With r2SCAN meta-GGA, we obtain for zincblende zinc(II) oxide a hole mass (harmonic mean over directions) of 0.502 m_e. When ZnO (P63mc) is measured, the hole mass is 0.59 m_e (overall value).
Calculations on tetragonal TiSiS4 (space group P-4m2) with PBE+D3(BJ) yield a hole mass (harmonic mean over directions) of 1.053 m_e, a shear modulus (Hill average) of 16.74 GPa, a Young's modulus (Hill average) of 42.36 GPa, an elastic constant C11 of 121.9 GPa and an elastic constant C12 of -1.99 GPa.
Calculations on alpha-GeSe (space group Pnma) (+0.75% uniaxial strain along [001]) with DFT-LDA yield a hole mass (harmonic mean over directions) of 1.167 m_e.
With rVV10, we obtain for SnGe7SSe7 (space group Pm) (+1.5% uniaxial strain along [001]) a hole mass (harmonic mean over directions) of 0.411 m_e.
Calculations on hexagonal Sn3Ge3N8 (space group P-6) ((0001) plane strained biaxially by +1%) with DFT (PBE) (remark: doubtful) yield a hole mass (harmonic mean over directions) of 1.596 m_e.
With PBE+D3(BJ), we obtain for monoclinic W4SeS7 (space group Cm) a hole mass (harmonic mean over directions) of 0.663 m_e.
With DFT (PBEsol), we obtain for triclinic Hf3ZrO8 (space group P1) (remark: doubtful) a hole mass (harmonic mean over directions) of 2.638 m_e.
Calculations on ZrSiO4 (space group F-43m) with DFT (PBEsol) (remark: doubtful) yield a hole mass (harmonic mean over directions) of 2.062 m_e.
With r2SCAN meta-GGA, we obtain for KLaZr2O6 (space group P4/mmm) (remark: doubtful) a hole mass (harmonic mean over directions) of 1.605 m_e.
Calculations on Ge2SSe (space group Pmn21) with DFT-LDA yield a hole mass (harmonic mean over directions) of 0.261 m_e, a shear modulus (Hill average) of 29.76 GPa, a Young's modulus (Hill average) of 72.54 GPa and a Poisson's ratio (Hill average) of 0.219.
With AM05, we obtain for cubic RbLiTa2O6 (space group Fm-3m) (P = 7.5 GPa) (remark: doubtful) a hole mass (harmonic mean over directions) of 1.442 m_e.
Calculations on BeZn3S3Se (space group P3m1) with DFT (PBEsol) yield a hole mass (harmonic mean over directions) of 0.432 m_e, a shear modulus (Hill average) of 35.92 GPa, a Young's modulus (Hill average) of 93.37 GPa, an elastic constant C11 of 124.0 GPa and an elastic constant C12 of 56.05 GPa.
With DFT (PBE), we obtain for Mg3Hg3Se5S (space group Cm) (+1.5% biaxial strain in the (001) plane) (remark: doubtful: the gap is so narrow that the bands may be inverted) a hole mass (harmonic mean over directions) of 0.141 m_e.
Calculations on tetragonal CsLiZnF4 (space group P4/mmm) (P = 6 GPa) with mBJ yield a hole mass (harmonic mean over directions) of 1.786 m_e.
With DFT (PBE), we obtain for wurtzite aluminum antimonide (space group P63mc) (-4.5% (0001) biaxial strain, out-of-plane dimension fixed) a hole mass (harmonic mean over directions) of 0.234 m_e, an energy relative to the unstrained cell of 52.35 meV/atom and a mean in-plane stress, positive in tension of -6.790 GPa. In experiments on unstrained AlSb (zincblende, F-43m), the hole mass is 0.4 m_e (300 K).
Calculations on SiC (space group P3m1) (+3% biaxial strain in the (10-10) plane, other dimensions held) with PBE+D3(BJ) yield a hole mass (harmonic mean over directions) of 0.573 m_e. In experiments on unstrained SiC (phase not stated), the hole mass is 1 m_e (mean value).
Calculations on Al2AsSb (space group R3m) (-1.6% biaxial strain in the (0001) plane) with PBE+D3 yield a hole mass (harmonic mean over directions) of 0.191 m_e and a mean in-plane stress, positive in tension of -2.165 GPa.
Calculations on β-Li2SO4 (space group P21/c) (-2.25% uniaxial strain along [010], other dimensions held) with r2SCAN meta-GGA (remark: doubtful) yield a hole mass (harmonic mean over directions) of 5.833 m_e.
Calculations on monoclinic Zn2Cd2SeTe3 (space group C2) with DFT (PBEsol) yield a hole mass (harmonic mean over directions) of 0.156 m_e, a shear modulus (Hill average) of 19.01 GPa, a Young's modulus (Hill average) of 50.41 GPa, a Poisson's ratio (Hill average) of 0.326 and a longitudinal speed of sound in a polycrystal of 3.566 km/s.
With DFT (PBEsol), we obtain for orthorhombic Y2Sc3Al2InN8 (space group Pmm2) ([100]–[010] shear strain: +5.4%) a hole mass (harmonic mean over directions) of 0.421 m_e.
With DFT (PBEsol), we obtain for rhombohedral ScGa2AlO6 (space group R3) a hole mass (harmonic mean over directions) of 2.028 m_e, a shear modulus (Hill average) of 95.39 GPa, a Young's modulus (Hill average) of 248.4 GPa, an elastic constant C11 of 374.4 GPa and an elastic constant C12 of 176.0 GPa.
With DFT (PBEsol), we obtain for cubic double perovskite strontium nickel tungstate ((111) plane strained biaxially by -1.6%) (remark: doubtful) a hole mass (harmonic mean over directions) of 0.692 m_e.
With PBEsol+U, we obtain for orthorhombic nickel chromate (space group Pnma) (remark: doubtful) a hole mass (harmonic mean over directions) of 3.709 m_e.
Calculations on monoclinic lead diselenite (space group P21/c) (-1.5% uniaxial deformation along [010], cell otherwise fixed) with r2SCAN meta-GGA yield a hole mass (harmonic mean over directions) of 1.510 m_e, an energy relative to the unstrained cell of 1.192 meV/atom and a uniaxial stress, positive in tension of -1.195 GPa.